Computed values

Within r²SCAN+rVV10, a N_O center in HHgOF in P2₁2₁2₁, #19 (1 of 8 replaced) is found to have a net spin moment of the cell of 1 μB and a largest spin moment on one atom of 0.210 μB.
Ga substituting for Nb in Sr2AlNbO6 in Fm-3m (1 in 4) was studied in PBEsol+SOC (remark: doubtful: the moment doesn't fit the electron count, so bands are partly filled on this k-mesh), where its net spin moment of the cell equals 1.332 μB, its largest spin moment on one atom equals 0.100 μB and its largest orbital moment on one atom, in size equals 0.004 μB.
A Ga_Mg center (site 2 of 2) in Mg₂ZnWO₆ in R3, #146 (1 of 8 replaced) was studied in AM05+U (remark: doubtful: the moment doesn't fit the electron count, so bands are partly filled on this k-mesh), where its net spin moment of the cell equals 0.898 μB and its largest spin moment on one atom equals 0.217 μB.
Within r²SCAN, a V_F⁰ center (site 1 of 2) in CsH₄AlO₂F₄ in C2/c, #15 (24-atom simulation cell) is found to have a net spin moment of the cell of 1 μB and a largest spin moment on one atom of 0.045 μB.
Within mBEEF, a V_Y⁰ center (site 3 of 4) in Y₆ScGaN₈ in P2/m, #10 (32-atom simulation cell) (remark: doubtful: the moment doesn't fit the electron count, so bands are partly filled on this k-mesh) is found to have a net spin moment of the cell of 2.076 μB and a largest spin moment on one atom of 0.345 μB.
A Cr_Ti⁰ center in Cr₂TiHf₂N₅ in R3̄m, #166 (40-atom simulation cell) was studied in PBEsol (remark: doubtful), where its net spin moment of the cell equals 20.53 μB.
Within r²SCAN, a C_N center (site 5 of 7) in Al₃B₄N₇ in R3m, #160 (x_C = 4.76%) is found to have a net spin moment of the cell of 1 μB and a largest spin moment on one atom of 0.344 μB.
V substituting for Cr in Ag2Cr2O7 in C2/m (1 in 6) was studied in r²SCAN (remark: doubtful), where its net spin moment of the cell equals 0.994 μB.
Within PBEsol, Gd substituting for Y (site 2 of 2) in cubic Y2O3 in Ia-3 (1 in 16) is found to have a net spin moment of the cell of 7 μB and a largest spin moment on one atom of 6.842 μB.
Within PBEsol, a V_Mg⁰ center in MgMnPd₆ in I4mm, #107 (32-atom simulation cell) (remark: doubtful) is found to have a net spin moment of the cell of 18.38 μB.
Within PBEsol, a Gd_Ba center in BaCu₃O₄ in Cmmm, #65 (1 of 4 replaced) (remark: doubtful) is found to have a net spin moment of the cell of 5.008 μB.
A Se_Pb center in galena (PbS) (1 of 16 replaced) was studied in r²SCAN, where its net spin moment of the cell equals 2 μB and its largest spin moment on one atom equals 0.648 μB.